First-principles data

Task: estimate the DFT (r2SCAN) result for an O atom (bonded to 2 In and 1 Ga at 1.87 to 2.17 Å) in a-InGaZnO (In:Ga:Zn = 2:2:1) (defect-free, quenched sample 7) (remark: such values missed their lab check; a learned potential made the glass).
Answer: quadrupole coupling C_Q of ¹⁷O 5.54 MHz and field-gradient asymmetry η 0.57

Task: estimate the PBEsol on rescaled r2SCAN geometries result for nitrogen in an interstitial position in Cu (Fm3̄m, no. 225) (most stable site, N next to 6 Cu, N taken from N2 gas) (remark: the same calculation in r2SCAN missed its lab check on heats of solution).
Answer: solution energy (without zero-point energy) 1.88 eV and solution energy (with zero-point energy from r2SCAN) 1.90 eV

Q: What does PBEsol + Boltzmann transport with a constant mean free path give for pyrite-type NiAs₂ (Pa3̄, no. 205) (r2SCAN structure) (remark: not checked against measurements)?
A: The transverse orbital magnetoresistance Δρ/ρ (averaged over three axes, with field times mean free path at 100 T nm) is 2.6 %, the transverse orbital magnetoresistance Δρ/ρ (averaged over three axes, with field times mean free path at 1000 T nm) is 110 %, the longitudinal orbital magnetoresistance Δρ/ρ (averaged over three axes, with field times mean free path at 100 T nm) is 0.56 % and the longitudinal orbital magnetoresistance Δρ/ρ (averaged over three axes, with field times mean free path at 1000 T nm) is 7.1 %.

Q: What does DFT-PBEsol give for the Σ5 (210)[001] symmetric tilt grain boundary in CsCl-type RuAl (remark: not checked against measurements)?
A: The work of separation is 3.96 J/m².

Task: estimate the harmonic transition-state theory on RPBE//rev-vdW-DF2 result for cyclo[CCCHCHCHCH](ads) + O(ads) → cyclo[CCCCHCHCH](ads) + OH(ads) on Rh(211).
Answer: log10 of the forward rate constant in s⁻¹ (200 °C, per site at unit coverages) -1.6, log10 of the forward rate constant in s⁻¹ (300 °C, per site at unit coverages) 1.1, log10 of the forward rate constant in s⁻¹ (400 °C, per site at unit coverages) 3.0 and log10 of the backward rate constant in s⁻¹ (300 °C, per site at unit coverages) -0.4

Q: What does B2GP-PLYP-D3(BJ)//ωB97X-D3(BJ) give for gaseous Ti(NMe2)2(OH)⁻ (singlet, anion of: bis(dimethylamido)(hydroxo)titanium) (remark: a ground state's spin is unsure)?
A: The electronic energy of the triplet relative to the singlet is -0.08 eV.

Q: What does PBEsol (partly with r2SCAN force constants) + T-matrix and Boltzmann transport give for a niobium substitutional on indium in GaInZnO₄ (R3m, no. 160) (ordered model, charge +2, no free-carrier scattering, 1e20 defects/cm³, 300 K, relaxation-time approximation) (remark: the same calculation in r2SCAN missed its lab check on dopants that give free carriers; the defect's scattering is probably a little low; the change in the bonds probably reaches beyond the atoms calculated; the real, disordered material conducts heat much less well)?
A: The phonon frequency (below which 50% of the heat is carried) is 1.3 THz and the phonon mean free path (below which 50% of the heat is carried) is 220 nm.

Task: estimate the HSE06 ΔSCF on r2SCAN geometries result for a Ga atom (neighbours O at 1.82, 1.84, 1.87 and 1.88 Å; nearest metal Zn at 2.85 Å) in non-crystalline Ga-Zn oxide of metal composition Ga:Zn = 1:2 (defect-free, quenched sample 2) (remark: not checked against measurements; a learned potential made the glass).
Answer: core-level Ga 2p binding-energy shift (relative to its element's mean in the defect-free film) -0.36 eV

Q: What does r2SCAN ΔSCF on HSE06 geometries give for an N atom (bonded to 3 Si at 1.72 to 1.91 Å; 1.9 Å from the defect's centre; 5.0 Å into the amorphous Si3N4 from the interface) at a Si dangling bond (backed by three N) (charge -1; 6.9 Å into the amorphous Si3N4 from the interface) in a stack of layer of SiO₂ on top of Si₃N₄ (remark: atoms' shifts narrowly missed their lab check; one small model of the interface)?
A: The core-level N 1s binding-energy shift (relative to the mean line inside the amorphous Si3N4 without the defect) is -1.18 eV.

Task: estimate the r2SCAN ΔSCF on r2SCAN+rVV10 geometries result for a surface Ti atom (bonded to 8 Si, and to Cl and Mo of the adsorbate; level with the adsorbate-free surface's top heavy atom) beside intact adsorbed MoO2Cl2 on bare C54-phase TiSi₂(001) (coverage 0.64 per nm²) (remark: its lab check passed, but had no case like this; the thin slab distorts; the surface is metastable, as it has a lower form; partly dissociated, with a bond stretched by over 18%; its calibration, in a metal, may not carry over; at best metastable, as a reacted form is lower).
Answer: core-level Ti 2p3/2 binding energy (from the Fermi level, calibrated to one measured line) 453.99 eV

Task: estimate the r2SCAN + Boltzmann transport with electron-phonon scattering result for L12 AuCu₃ (remark: this method missed its lab check).
Answer: phonon-limited resistivity at 295 K 3.10 μΩ cm and electron mean free path at 295 K, as ρλ over the phonon-limited resistivity 29.7 nm

Q: What does DFT-PBEsol give for polar Pca2₁ HfO₂ containing Sr on 3.12% of cation sites together with compensating O-site vacancies on 1.56% of O sites ((111) film at -1% biaxial strain, one quasi-random Hf31SrO63 cell, uniform polarization reversal through the tetragonal structure) (remark: not checked against measurements; the tetragonal structure is distorted)?
A: The switching barrier is 63.5 meV per formula unit, the energy of the reversed state relative to the start, with the dopants left in place is 31.9 meV per formula unit and the spontaneous polarization (half the charge switched along c) is 51.5 μC/cm².

Task: estimate the transition-state theory on ωB97M-V//r2SCAN+rVV10 result for the reaction Ru(tmm)(CO)3 → Ru(tmm)(CO)2* + CO (Ru(tmm)(CO)3 = tricarbonyl(trimethylenemethane)ruthenium) at a full inhibitor layer of aniline (bound by aniline + OH* → C6H6N* + H2O; 4.2 per nm²) on a-HfO₂ with a surface OH coverage of 6.7 per nm² (1.19 nm² cell, gas at 10 Pa) (remark: not checked against measurements; a surface atom is drawn up, over an unknown barrier; from a constrained structure, not a true saddle; one patch of a glass that a learned potential made; the final products' energy is unknown; with estimated vibrations).
Answer: log10 of the net rate per site in s⁻¹, ignoring competing reactions (150 °C) -34.2, log10 of the net rate per site in s⁻¹, ignoring competing reactions (250 °C) -27.8 and log10 of the net rate per site in s⁻¹, ignoring competing reactions (350 °C) -23.4

Task: estimate the hybrid DFT (HSE06) result for an O vacancy (charge +1; the missing O was bonded to 3 In; nearest metals In at 1.9 Å, In at 2.1 Å, In at 2.7 Å, Zn at 3.2 Å and In at 3.6 Å) in a-InGaZnO (In:Ga:Zn = 3:1:1) (remark: not checked against measurements; a learned potential made the glass).
Answer: energy relative to the mean of the two neighbouring charge states (positive if this form is never stable) 1.04 eV

Task: estimate the RPBE on r2SCAN+rVV10 geometries result for a zero-bias (short-circuit) wurtzite AlN(0001) capacitor with two SrO-terminated SrNbO₃(001) contacts (8 cation planes thick, cubic perovskite SrNbO3 strained to fit the film, abrupt single-domain model) (remark: not checked against measurements; the electrode is strained by up to 5.7%; an electrode reconstructed; sensitive to spin).
Answer: out-of-plane electric field in the film (negative if it opposes the polarization) -16.8 MV/cm

Task: estimate the LC-ωPBE-D3(BJ)/SMD//B3LYP-D4 result for the reaction in which Cl₂ in water oxidizes the indium–phosphorus bond of the InP model cluster In(OH)₂(H₂O)-PH₂ (3 further explicit waters, etchant at 1 mol/L, multistep oxidation) (remark: this method missed its lab check; rough, as its top isn't a saddle; the metal has fewer neighbors than in many solids, so may react far more easily than its film; the metal may hold too few waters; ωB97M-V's barriers on metals are below measured ones).
Answer: Gibbs energy barrier at 25 °C (largest rise from the reactants or any minimum reached first) 8.1 kJ/mol and log10 of the Eyring rate per bond in s⁻¹ (25 °C, 1 mol/L of etchant) 11.4

Task: estimate the r2SCAN+rVV10 result for the removal of one surface atom as LaCl3(g) on hydroxylated (0001) face of hexagonal-phase La₂O₃ in a rearranged configuration with OH, after exchanging 2.5 OH per square nanometer for chlorine (1.20 nm² cell) (remark: not checked against measurements; an upper bound).
Answer: removal energy (at the easiest site found, with any ligands taken from the surface) 7.73 eV

Task: estimate the DFT (r2SCAN) result for lanthanum-doped wurtzite Al₀.₆₇Sc₀.₃₃N (16.7% of cation sites) ((0001) film at 0% biaxial strain, one quasi-random Al24Sc16La8N48 cell, uniform polarization reversal through the layered hexagonal structure) (remark: the same calculation in r2SCAN+rVV10 missed its lab check; real films switch at far lower fields).
Answer: intrinsic coercive field from the path's steepest slope (forward) 25.1 MV/cm and intrinsic coercive field from the path's steepest slope (backward) 24.5 MV/cm

Q: What does ωB97M-V//ωB97X-D3(BJ) give for the gas-phase oxidative addition Rh(C2H4)2(acac) + H2O → RhH(C2H4)2(acac)(OH) (acac: acetylacetonate) (remark: this method missed its lab check on transition metals' reaction enthalpies)?
A: The reaction enthalpy at 298 K is 100.2 kJ/mol, the Gibbs energy of reaction at 100 °C and 1 bar is 147.7 kJ/mol, the Gibbs energy of reaction at 200 °C and 1 bar is 160.4 kJ/mol, the Gibbs energy of reaction at 300 °C and 1 bar is 172.9 kJ/mol and the Gibbs energy of reaction at 400 °C and 1 bar is 185.3 kJ/mol.

Q: What does ωB97M-V//ωB97X-D3(BJ) give for the gas-phase dissociation Ga(OiPr)⁺ → Ga⁺ + OiPr (remark: not checked against measurements)?
A: The dissociation energy at 0 K is 1.16 eV.

Q: What does r2SCAN with a full core hole give for an O atom (of a hydroxyl; neighbours Zn at 2.05 Å (which has 4 O), Zn at 2.05 Å (4 O), Zn at 2.15 Å (4 O); H at 0.987 Å; 0.99 Å from the defect) at interstitial H (charge +1; as a hydroxyl; nearest metals Zn at 2.5 Å, Zn at 2.5 Å, Zn at 2.6 Å, Zn at 2.7 Å and Ga at 3.2 Å) in a-InGaZnO (In:Ga:Zn = 1:1:4) (remark: such values missed their lab check; a learned potential made the glass)?
A: The shift of the onset of the O K-edge absorption (relative to the same atom without the defect) is 1.97 eV and the shift of the centroid of the O K-edge absorption (relative to the same atom without the defect) is 0.67 eV.

Q: What does hybrid DFT (HSE06) give for a complex of an oxygen monovacancy and an aluminum substitutional on titanium in rutile (TiO₂) (charge +2, spin 1/2, about C1 symmetry, nucleus: Ti with 6 O at 1.86 to 2.08 Å, 4.31 Å from the atom with the most spin)?
A: The isotropic ⁴⁷Ti hyperfine coupling a is -1.27 MHz, the axial ⁴⁷Ti hyperfine coupling b (A∥ = a + 2b) is -0.23 MHz, the quadrupole coupling eQVzz/h of ⁴⁷Ti is -15.1 MHz, the field-gradient asymmetry η is 0.40, the net spin on the atom (in its Voronoi cell) is 0.002 electrons and the net p spin on the atom (in its PAW sphere) is 0.001 electrons.

Task: estimate the PBEsol with a finer k-mesh on r2SCAN+rVV10 geometries result for the short-circuited Cr/BaTiO₃/Cr heterostructure (tetragonal P4mm film, all layers (001)-oriented) (16 cation planes thick, ending in TiO2 below and BaO above, bcc Cr strained to fit the film, single domain, polarized away from the top interface) (remark: the same calculation in HSE06 missed its lab check; an interface reacted; carriers spilled into the film in r2SCAN+rVV10, so barriers and fields reflect a pinned band edge, not the interface).
Answer: electron barrier (interface that the polarization points away from) -0.46 eV, electron barrier (interface that the polarization points toward) 0.07 eV, hole barrier (interface that the polarization points away from) 2.29 eV and hole barrier (interface that the polarization points toward) 1.76 eV

Task: estimate the RPBE result for C at the coincidence interface of Rh(111) with N-terminated wurtzite AlN(000-1) (one solute atom per 0.75 nm², matched at 4:3 surface cells, rotated by 30°, AlN strained by -0.1% and -0.1%) (remark: the same calculation in r2SCAN missed its lab check; an idealized interface, with no sites tried inside the AlN; includes a transfer of charge that parted faces wouldn't have).
Answer: Rice-Wang change in the work of separation per solute atom (negative if embrittling) (solute on the AlN fracture surface) -1.79 eV

Q: What does rev-vdW-DF2 give for the reaction CH₃C(CH₂)C(CH₂)(CH₃)O* + O* → CH₃C(CH)C(CH₂)(CH₃)O* + OH* on the Ru(0001) surface (remark: this method missed its lab check)?
A: The activation barrier from the separately adsorbed reactants is 1.55 eV.

Q: What does transition-state theory on rev-vdW-DF2//r2SCAN+rVV10 give for the reaction O-H* + HfCp2Cl2 → O-Hf(C5H5)Cl2* + CpH (HfCp2Cl2 = dichlorobis(cyclopentadienyl)hafnium) on β-Si3N4(0001) with 6.0 OH and 6.0 NH per nm² (1.50 nm² cell, gas at 10 Pa) (remark: this method missed its lab check on sticking probabilities; the slab has a lower form; with estimated vibrations)?
A: The log10 of the net rate per site in s⁻¹, ignoring competing reactions (150 °C) is -12.6, the log10 of the net rate per site in s⁻¹, ignoring competing reactions (250 °C) is -10.4, the log10 of the net rate per site in s⁻¹, ignoring competing reactions (350 °C) is -8.9 and the log10 of the net rate per site in s⁻¹, ignoring competing reactions (450 °C) is -7.7.

Task: estimate the PBE0-D3(BJ)//ωB97X-D3(BJ) result for gaseous NbO(OMe)2⁻ (singlet, anion of: dimethoxooxoniobium).
Answer: electronic energy of the triplet relative to the singlet 0.29 eV

Q: What does r2SCAN+rVV10 give for wurtzite Zn0.67Mg0.33O with Y on 4.17% of the cation sites and compensating vacancies on 2.08% of the cation sites (stress-free, one quasi-random Zn29Mg16Y2O48 cell, single domain)?
A: The clamped-ion piezoelectric constant e33 is -0.42 C/m², the internal-strain part of the piezoelectric constant e33 is 2.11 C/m² and the clamped-ion elastic constant C33 is 274 GPa.

Q: What does B2GP-PLYP-D3(BJ)//ωB97X-D3(BJ) give for the gas-phase dissociative electron attachment e⁻ + InCl3(OMe2) → InCl2(OMe2) + Cl⁻ (remark: not checked against measurements)?
A: The thermochemical threshold energy at 0 K is 0.42 eV.

Q: What does HSE06 on r2SCAN geometries give for an In atom (bonded to 5 O; 3.95 Å from the defect) at interstitial H (charge -1; as H on metal; nearest metals Zn at 1.6 Å, In at 2.0 Å, In at 2.4 Å, Zn at 2.8 Å and Ga at 3.7 Å) in a-InGaZnO (In:Ga:Zn = 2:1:1) (remark: such values missed their lab check, which had only other elements; a learned potential made the glass; usually not the lowest form at this charge; includes a lasting rearrangement of the glass; the sign means little, as η is near 1)?
A: The quadrupole coupling C_Q of ¹¹⁵In is 176 MHz.

Q: What does B3LYP-D4/C-PCM give for the third intermediate in the aqueous cleavage of the Si-N bond of Si(NHSiH3)(OSiH3)(OH)-NHSiH3 (a cluster model of silicon oxynitride) by acid hydrolysis with H3O⁺ (3 further explicit waters, etchant at 1 mol/L, associative path; at this point: adduct)?
A: The Si-N distance (bond to the leaving group) is 1.994 Å.

Task: estimate the DFT (r2SCAN) result for Ti on Ga's site in zinc-blende GaAs (F-43m) (remark: the spin is unsure).
Answer: unpaired electrons (charge +1) 0.0, unpaired electrons (charge 0) 1, unpaired electrons (charge -1) 2, local moment on the Ti atom (charge 0, in its PAW sphere) 0.87 μB and local moment on the Ti atom (charge -1, in its PAW sphere) 1.41 μB